Simulation summary

Task: estimate the r2SCAN+rVV10 result for CO adsorbed on the clean Mo(110) surface (associative (non-dissociative) adsorption at 0.89 nm⁻²).
Answer: net Bader charge on the adsorbate -1.14 e and work function change on adsorption 0.08 eV

Task: estimate the PBE0-D3(BJ) result for the gas-phase reaction [Mg(NMe2)2]2 → 2 Mg(NMe2)2 (remark: not checked against measurements).
Answer: dissociation enthalpy at 298 K 258.5 kJ/mol and reaction entropy at 298 K and 1 bar 183 J/(mol K)

Task: estimate the DFT (LDA) result for a 5-layer WS$_{2}$ slab with the stacking sequence AbA BcB AbA BcB AbA (site order: bottom to top, uppercase = anion) (remark: not checked against measurements).
Answer: spacing between the facing atomic planes of layers 1 and 2 (from the bottom) 2.936 Å, spacing between the facing atomic planes of layers 2 and 3 (from the bottom) 2.944 Å, spacing between the facing atomic planes of layers 3 and 4 (from the bottom) 2.944 Å and spacing between the facing atomic planes of layers 4 and 5 (from the bottom) 2.936 Å

Task: estimate the DFT-r2SCAN result for polar orthorhombic (Pca21) HfO$_{2}$ with Al on 6.25% of the cation sites and Nb on 6.25% of the cation sites ((001) film, -2% biaxial strain, Hf$_{28}$Al$_{2}$Nb$_{2}$O$_{64}$ SQS cell, single domain, axis 1 = long axis, axis 3 ∥ P (fluorite reference)) (remark: not checked against measurements).
Answer: piezoelectric constant e33 -0.66 C/m², piezoelectric constant e31 -1.51 C/m², piezoelectric constant e32 -1.57 C/m², piezoelectric constant e15 -0.23 C/m² and piezoelectric constant e24 0.68 C/m²

Q: What does r2SCAN+rVV10 give for wurtzite-phase Al$_{0.67}$Sc$_{0.33}$N in which phosphorus occupies 8.33% of the anion positions (no applied stress, one SQS realization with cell contents Al$_{32}$Sc$_{16}$P$_{4}$N$_{44}$)?
A: The effective coordination number of Al is 3.8, the mean bond length of Al is 1.913 Å, the effective coordination number of Sc is 3.8, the mean bond length of Sc is 2.114 Å, the effective coordination number of N is 3.8 and the mean bond length of N is 1.948 Å.

Q: What does ωB97M-V//ωB97X-D3(BJ) give for the gas-phase dissociative electron attachment e⁻ + VO(OMe)2 → VO(OMe) + OCH3⁻ (remark: not checked against measurements; unsure, as CCSD(T) disagrees)?
A: The thermochemical threshold energy at 0 K is 2.63 eV.

Task: estimate the TASK on r2SCAN geometries result for SnO$_{2}$ (tetragonal, P42/mnm) with 3.12% Cl occupancy of the O site (1.7×10²¹ cm⁻³) (ordered neutral dopants, lattice constants fixed at pristine r2SCAN values, dopant site symmetry mm2, SOC neglected) (remark: not checked against measurements; another form is close in energy, and other methods may prefer it).
Answer: shift of the valence band edge on doping (aligned at the host's cores) -0.031 eV, spectral weight kept by the valence band edge 94 %, share of the valence band edge on Cl 2.1 %, shift of the conduction band edge on doping (aligned at the host's cores) -0.078 eV, spectral weight kept by the conduction band edge 97 % and share of the conduction band edge on Cl 1.6 %

Task: estimate the r2SCAN-D4//ωB97X-D3(BJ) result for P–H bond cleavage on electron attachment to gas-phase PH giving H⁻ and neutral P (remark: not checked against measurements).
Answer: thermochemical threshold energy at 0 K 2.43 eV

Q: What does ωB97X-D3(BJ) give for the prereaction complex in the gas-phase formation of Mo(OSiCl(OSiH$_{3}$)$_{2}$)Cl$_{4}$ from MoCl$_{5}$ and Si(O)(OSiH$_{3}$)$_{2}$ (doublet; second reactant: a molecular model of a silanone, which is an Si=O; surface modeled: silica)?
A: The Mo-Cl distance (bond that the reaction breaks) is 2.43 Å, the Mo-Cl Mayer bond order (bond that the reaction breaks) is 0.73, the Mo-O distance (bond that the reaction forms) is 3.95 Å, the Mo-O Mayer bond order (bond that the reaction forms) is 0.06, the Si-Cl distance (bond that the reaction forms) is 2.33 Å and the Si-Cl Mayer bond order (bond that the reaction forms) is 0.51.

Task: estimate the r2SCAN ΔSCF on r2SCAN+rVV10 geometries result for a surface Si atom (bonded to F and 2 O, and to O of the adsorbate; 1.5 Å below the adsorbate-free surface's top heavy atom) beside adsorbed atomic O on α-cristobalite SiO2(101) with 4.9 F per nm² (coverage 0.61 per nm²) (remark: its lab check passed, but had no case like this; a bond of the surface opens).
Answer: core-level Si 2p3/2 binding energy (from the vacuum level of the adsorbate-free surface, calibrated to one measured line) 110.02 eV, core-level Si 2p3/2 binding-energy shift (relative to the substrate's own line) 0.24 eV, initial-state part of the Si 2p3/2 shift (relative to the substrate's own line) 0.09 eV and final-state (screening) part of the Si 2p3/2 shift (relative to the substrate's own line) 0.15 eV

Task: estimate the PBEsol on r2SCAN+rVV10 geometries result for a polar o-phase (Pca21) HfO$_{2}$ (010) film with 6 layers of metal ions and vacuum on both sides (polar direction c, strained +1.5% along both in-plane directions, no surface passivation) (remark: not checked against measurements).
Answer: energy of the equally strained crystal that it was cut from relative to the bulk monoclinic (P21/c) phase without strain 78.4 meV per cation

Task: estimate the rev-vdW-DF2//r2SCAN+rVV10 result for the reaction Y(CH3)* + F* + Al(CH3)3(g) → Y(CH3)2* + AlF(CH3)2(g) at a top Y atom (originally bonded to 3 O and 3 F) on bixbyite-structure Y$_{2}$O$_{3}$(111) fluorinated to 3.1 F per nm² (lateral cell area of 1.94 nm²) (remark: not checked against measurements; a state may be metastable).
Answer: reaction energy of the ligand's uptake 0.90 eV

Task: estimate the r2SCAN+rVV10//rev-vdW-DF2 result for Ru(acac)3* on the Ru(10$\bar{1}$1) surface (acac: acetylacetonate) (remark: the same calculation in rev-vdW-DF2 missed its lab check on binding energies; close to its periodic image, so may depend on the cell's size).
Answer: harmonic free energy of adsorption at 10 Pa (200 °C) -4.64 eV, harmonic free energy of adsorption at 10 Pa (300 °C) -4.23 eV and harmonic free energy of adsorption at 10 Pa (400 °C) -3.82 eV

Q: What does rev-vdW-DF2//r2SCAN+rVV10 give for the etch step (*Si)SiH3 + HF(g) → *SiH + SiH3F(g) (HF breaking the last Si-Si back bond) on Si(111), with one H on each top Si atom (1.15 nm² cell) (remark: not checked against measurements)?
A: The adsorption energy before reaction (negative if bound) is -0.14 eV, the reaction energy (from the separated reactants to the separated products) is -0.88 eV, the reaction energy (from the separated reactants to the adsorbed products, before desorption) is -0.98 eV and the desorption energy of the gaseous product is 0.11 eV.

Q: What does DFT-r2SCAN give for La3 Pd5 Si1 in Imma (r²SCAN geometry, a < c < b setting)?
A: The ballistic conductance per area (across the (111) plane) is 0.249 ×10¹⁵ S/m².

Task: estimate the PBEsol + a Boltzmann size-effect model result for B19 MoRh (J ⟂ [100] within the (011) surface plane, single crystal, Fuchs-Sondheimer-type diffuse surfaces with p = 0) (remark: not checked against measurements; its bulk resistivity comes from a calculation that missed its lab check; the lattice has imaginary phonons at 295 K in one or more functionals).
Answer: square-wire resistivity at 295 K (5 nm wide) 23.4 μΩ cm, square-wire resistivity at 295 K (10 nm wide) 17.1 μΩ cm and square-wire resistivity at 295 K (20 nm wide) 13.8 μΩ cm